First-principles data

Formula & Symmetry & Functional & Remark & Energy of the lowest plasmon for the best-conducting or the mean polarisation [eV] \\
\hline
Sr4In3Ge4 & C2/m & r2SCAN, for the best-conducting or the mean polarisation & above a zero of ε1 at 0.64 eV that is too damped to count & 12.07 \\